First-principles data

With LDA, we obtain for rutile TiO2 codoped with 2 Al_Ti and 2 F_O per 8 f.u. (most stable ordering identified (Cm), optimized at zero stress, undistorted rutile axes labeled so that a ≤ b) (remark: not checked against measurements; undoped rutile TiO2 comes out much too soft; includes local shifts around the defects) a mean polar off-centring of titanium along the a axis of 0.010 Å, a b component of the average Ti polar displacement of 0.010 Å, an average polar shift of Ti in the c direction of 0.040 Å and an ionic polarization P_ion (nominal charges) of 5.7 μC cm⁻².
With RPBE//r2SCAN+rVV10, we obtain for a full inhibitor layer of (dimethylamino)dimethyl(octyl)silane (bound by SiMe2(nOct)(NMe2) → SiC11H26N* + CH3*) on bare W(110) (1.48 nm² cell, 1.3 molecules per nm²) (remark: r2SCAN+rVV10 missed its lab check on layers' densities and losses; this form may be reached only by further steps) a mean reaction energy, ΔE_rxn, per molecule of 0.38 eV and a reaction energy for refilling the vacancy left by the most weakly bound molecule of 0.75 eV.
With r2SCAN+rVV10, we obtain for the reaction O-[C5H13O2Si]* + MoO2Cl2 → O-MoOCl2(O[C5H13O2Si])* at a full inhibitor layer of trimethoxy(propyl)silane (bound by Si(nPr)(OMe)3 + H* → SiC5H13O2* + CH4O; 2.5 per nm²) on amorphous HfO2 with 6.7 OH per nm² (1.19 nm² cell) (remark: not checked against measurements; an unconfirmed saddle; one patch of a glass that a learned potential made) a ΔE_TS (vs. separated reactants) of 0.60 eV and an energy barrier with respect to the adsorbed state of 0.99 eV.
With LAK ΔSCF on r2SCAN geometries, we obtain for a Zn atom (neighbours O at 1.97, 1.98 and 2.03 Å; H at 1.68 Å; nearest metal Zn at 2.91 Å; 1.68 Å from the defect) at an O vacancy holding one H (charge +1; as H on metal; the missing O was bonded to 1 In and 3 Zn; nearest metals Zn at 2.0 Å, Zn at 2.0 Å, In at 2.4 Å, Zn at 2.4 Å and Zn at 3.2 Å) in amorphous In-Zn-O with In:Zn = 1:3 (remark: not checked against measurements; a learned potential made the glass; without the cell's charged background, about 0.2 eV higher per unit of positive charge) a Zn 2p core-level shift (CLS) from the mean Zn binding energy in the pristine film of 0.41 eV.
Calculations on the elementary step Al(CH3CH(CH2)CH3)3Cl* + TiCl3* → Al(CH3CH(CH2)CH3)2Cl* + Ti(CH3CH(CH2)CH3)Cl3* on the Al termination of Al3Ti(110) with harmonic transition-state theory on r2SCAN+rVV10//rev-vdW-DF2 (remark: the same calculation in rev-vdW-DF2 missed its lab check on barriers; may include the slab's own magnetism; only an estimate, as no saddle converged) yield a log₁₀(k_1/s⁻¹), forward step, per site with θ = 1 for each adsorbed reactant, T = 200 °C of 3.1, a log₁₀(k_1/s⁻¹), forward step, per site with θ = 1 for each adsorbed reactant, T = 300 °C of 4.6 and a log₁₀(k_1/s⁻¹), forward step, per site with θ = 1 for each adsorbed reactant, T = 400 °C of 5.7.
Calculations on the gas-phase reaction Hf(CH3O)(MeCp)2(CH3) + Si(NH2)4 → Hf(CH3O)(MeCp)2(NH2) + Si(CH3)(NH2)3 (second reactant: a molecular model of an amino group; surface modeled: silicon nitride) with r2SCAN-D4//ωB97X-D3(BJ) (remark: not checked against measurements) yield an enthalpy change from reactants to products at 298 K of -21.5 kJ/mol.
Calculations on the gas-phase dissociative electron attachment e⁻ + Sb(iPr)Cl2 → Sb(iPr)Cl + Cl⁻ with ωB97M-V//ωB97X-D3(BJ) (remark: not checked against measurements) yield a 0 K thermochemical limit for the reaction of -0.12 eV.
Calculations on the isolated neutral Ir–Tl diatomic system (state: lowest found, energy reference: free atoms) with scalar-relativistic r2SCAN (remark: not checked against measurements; lacks spin-orbit coupling, which matters here) yield an interaction energy ΔE_int at 2 Å of 1.608 eV, an interaction energy ΔE_int at 2.2 Å of -1.272 eV and an interaction energy ΔE_int at 2.4 Å of -2.503 eV.
With LAK + Boltzmann transport, we obtain for C49 HfSi2(001) with a flat, clean surface (1×1 surface unit cell) (remark: the same calculation in r2SCAN missed its lab check on pure metals) a drift-momentum loss fraction 1 − p on electron scattering (specular = 0) of 0.333, a thickness-normalized surface resistivity contribution, Δρ·t per surface, thick film, current-direction average of 22.07 μΩ cm nm, a (ρ_film − ρ_0)·t/2 for a thick film with two identical surfaces, j ∥ [100] of 22.60 μΩ cm nm, a (ρ_film − ρ_0)·t/2 for a thick film with two identical surfaces, j ∥ [010] of 21.57 μΩ cm nm, a surface diffuseness 1 − p of the unrelaxed structure (0 = fully specular) of 0.319 and a thickness-normalized surface resistivity contribution, Δρ·t per surface, thick film, hypothetical perfectly diffuse surface of 66.33 μΩ cm nm.
Calculations on a freestanding (010)-oriented ZrO2 thin film 6 cation layers thick, cut from the ferroelectric orthorhombic Pca2_1 phase (polar c axis, coverage of 2 HF per 27 Å² on each face) with r2SCAN+rVV10 (remark: not checked against measurements; sensitive to the arrangement of H; the k-mesh can miss a band edge) yield an ionization potential (IP) at the face with the higher vacuum level of 7.32 eV, an IE (lower-E_vac face) of 7.18 eV, an electron affinity (E_vac − E_C), higher-E_vac face of 2.76 eV, an electron affinity χ at the face with the lower vacuum level of 2.61 eV and a computed energy gap (counting any surface states) of 4.56 eV.
Calculations on CH3CH2CH2CH3 on Si-terminated tetragonal WSi2(112) with rev-vdW-DF2 (remark: this method missed its lab check) yield an adsorption energy ΔE_ads (exothermic negative) of -0.40 eV and a ΔE_form (ref. CH4(g) and H2(g)) of 1.56 eV.
Calculations on the dissociation of adsorbed MoO2Cl2 into adsorbed MoOCl2 and O on H-covered, Si-terminated tetragonal MoSi2(112) (7.3 H nm⁻²) (surface cell area 1.24 nm²) with r2SCAN+rVV10//rev-vdW-DF2 (remark: the same calculation in rev-vdW-DF2 missed its lab check on clean surfaces' barriers; the surface itself rearranges; the layer rearranges into a higher form than its reference, and a lower one may exist) yield an apparent activation energy relative to the gas-phase reactant of -2.69 eV.
Calculations on the gas-phase dissociation SiEt(OMe) → SiEt + OCH3 with PBE0-D3(BJ)//ωB97X-D3(BJ) (remark: not checked against measurements) yield a bond dissociation energy at 0 K of 4.44 eV.
Calculations on carbon (Fd-3m) (under uniaxial tension along [211], all other stress components relaxed) with r2SCAN yield a transverse strain ε_⊥ orthogonal to [01-1] and the load under an applied tensile strain of 1% of 0.0 %, a transverse strain ε_⊥ orthogonal to [01-1] and the load under an applied tensile strain of 2.5% of -0.1 %, a transverse strain ε_⊥ orthogonal to [01-1] and the load under an applied tensile strain of 5% of -0.2 %, a transverse strain ε_⊥ orthogonal to [01-1] and the load under an applied tensile strain of 7.5% of -0.3 %, a transverse strain ε_⊥ orthogonal to [01-1] and the load under an applied tensile strain of 10% of -0.4 % and a transverse strain ε_⊥ orthogonal to [01-1] and the load under an applied tensile strain of 12.5% of -0.5 %.
Calculations on the reaction Si* + F* + SiH4(g) → SiH* + SiH3F(g) at a top Si atom (originally bonded to 3 N and 1 F) on β-Si3N4(0001) facet functionalized with F at 6.0/nm² and NH at 6.0/nm² (1.50 nm² surface cell) with r2SCAN+rVV10 (remark: not checked against measurements) yield a reaction energy of ligand uptake of 0.43 eV.
With PBEsol, we obtain for the Ta_n cluster (n = 2) on a clean wurtzite ZnO(10-10) slab (lowest-energy configuration found, surface reaction allowed) (remark: the same calculation in r2SCAN+rVV10 missed its lab check; it reacts with the surface, and a lower structure may well be missing) an average adatom–adatom binding energy per atom of the cluster, isolated-adatom reference (positive = attractive) of 0.96 eV, an energy per atom relative to the bulk metal of -0.57 eV and a cluster binding energy per atom with respect to atoms in vacuum (> 0 if bound) of 9.50 eV.
With rev-vdW-DF2//r2SCAN+rVV10, we obtain for the reaction O(surface) + 1/2 S2(g) → S(surface) + 1/2 O2(g) on rearranged form of bare β-Ga2O3(010), after replacing 5.1 O per nm² by S (1.37 nm² surface cell) (remark: not checked against measurements) a ΔE_r averaged over coverage from 0 to this value of 0.70 eV.
Calculations on the model's 39 Si atoms bonded to four O in the amorphous SiO2 in a stack of SiO2 film on the Si(001) substrate in model 4 with PBEsol on HSE06 geometries (remark: atoms' shifts narrowly missed their lab check; one small model of the interface; the frozen core made Si's shifts 12% too large in test molecules; includes this model's interface dipole) yield a mean initial-state Si 2p core-level shift (CLS), referenced to the average BE inside the Si of 1.37 eV, an initial-state Si 2p XPS shift (minimum, referenced to the average peak position inside the Si) of 1.01 eV and a max. initial-state Si 2p BE shift (vs. mean BE in the Si interior) of 1.76 eV.
Calculations on gaseous SiS2⁻ (doublet, anion of: silicon disulfide) with ωB97X-D3(BJ) yield an E_ZPE of 0.092 eV.
Calculations on NF3 adsorbed on the bare (111) facet of Pt (coverage 0.94 per nm², reacted: split into NF (on Pt) and 2 × F (on Pt), 2 F-N bonds opened) with vdW-DF2 (remark: the same calculation in r2SCAN+rVV10 missed its lab check; other products may be lower) yield an adsorption energy with surface reaction, referenced to the gas-phase molecule (exothermic negative) of -2.00 eV.
With PBEsol, we obtain for adsorbed atomic S on the (111) surface of Ni (Fm-3m) (unreconstructed, with the B step (close-packed, with a triangular microfacet), on the vicinal (332) surface with terraces 11.3 Å wide, one S per 7.3 Å of step, with S in the terrace's middle, in an hcp hollow, bonded to 3 Ni of the terrace) (remark: not checked against measurements) a relative energy ΔE with respect to the most favorable terrace site of 0.07 eV.
With HSE06-D3(BJ)//r2SCAN+rVV10, we obtain for the reaction Mo(CO)6 → Mo(CO)5* + CO on (2×1)-reconstructed Si(100) with each dimer capped by one OH and one H (OH groups all on the same side of the row) (1.18 nm² supercell) (remark: r2SCAN+rVV10 missed its lab check on barriers) an energy barrier with respect to the adsorbed state of 1.36 eV and a ΔE_TS (vs. separated reactants) of 0.79 eV.
Calculations on a Zn atom (bonded to 4 O at 1.90 to 2.08 Å; 3.9 Å into the amorphous InGa3Zn2O8 from the interface) in a stack of amorphous InGa3Zn2O8 capped with amorphous Al2O3 with HSE06 (remark: one small model of the interface) yield a ground-state IAO charge of Zn of 1.52 e.
With ωB97M-V//ωB97X-D3(BJ), we obtain for the electron-induced loss of a singly charged hydrogen cation from gas-phase IrH(CO)3 leaving neutral Ir(CO)3 and 2 free electrons (remark: not checked against measurements) a 0 K thermochemical limit for the reaction of 16.86 eV.